crystal; symmetry; case; theory; remark; E_f [eV]
cubic Ag3PSe4; P-43n; O_i^{0}, 32-atom simulation cell, with respect to the elemental phases; r2SCAN+D4; -; 1.0
orthorhombic AgYSeTe; Cmm2; Se_i^{0}, 32-atom simulation cell, with respect to the elemental phases; HSE06; doubtful: it includes the strain energy of another functional's geometry; 0.7